First-principles data

When an O atom (bonded to S, and to 2 Mo of the surface; one of 2 alike) of intact adsorbed SO2 on bare Mo(110) (coverage 0.89 per nm²) is calculated with r²SCAN+rVV10 (remark: at best metastable, as a reacted form is lower), the d(O–S) is 1.66 angstrom, the smallest r(O–Mo) to a substrate atom is 2.11 angstrom, the longest adsorbate–surface O–Mo bond is 2.28 angstrom and the height h above the top non-H atom of the adsorbate-free slab is 1.8 angstrom. We ran r²SCAN+rVV10 on an O atom (bonded to S) of intact adsorbed SO2 on Ru(0001)-(2×2) with 0.25 ML of O in hcp sites (coverage 0.99 per nm²) and found that its d(O–S) is 1.45 angstrom and its height h above the top non-H atom of the adsorbate-free slab is 2.0 angstrom.